crystal	space group	system	theory	cell volume per atom [Å³/atom]
Hf4ZrSe10	P-3m1	-1.6% biaxial strain in the (0001) plane	r²SCAN+D3(BJ)	24.5